Simulation summary

crystal	symmetry	functional	permittivity at 633 nm (ε1)	permittivity at 633 nm (ε2)
Ta3Mn	Immm, no. 71	r²SCAN	-1.0	31
Pd3Pt2Ag	P4/mmm	r²SCAN	-16	19
MgPdCuAl	F-43m, no. 216	r²SCAN	-7.6	3.4
Sc4AuZn3	P4/mmm	r²SCAN	-0.57	14
HfRuC	P-62m, no. 189	r²SCAN	17	17
Ca2Cu3ZnSn4	P-4m2, no. 115	r²SCAN	1.1	12
Hf2CuZn	Fm-3m	r²SCAN	3.2	19
Ta4ZnGe	P4/mcc, no. 124	r²SCAN	8.1	24
TaNb3Ga2B2	P3m1, no. 156	r²SCAN	6.8	18
GdRu3B2	P6/mmm	r²SCAN	-2.3	15
Y2Pd5Zn2In	P4/mbm	r²SCAN	-7.8	16
La2Pd6Si	R-3m, no. 166	r²SCAN	5.0	16